With PBE+D3(BJ), we obtain for the (0001) surface of lonsdaleite (C) [P63/mmc] (8.3 Å film, hydrogen-capped) a calculated smallest direct gap of 2.485 eV. Experimentally, bulk C (diamond, Fd-3m) has a smallest direct gap of 7.02 eV (single crystal, 295 K, reflectance).